V8ReGe [P2/m], (10-3) surface; DFT (PBEsol); E_surf: 2.77 J/m^2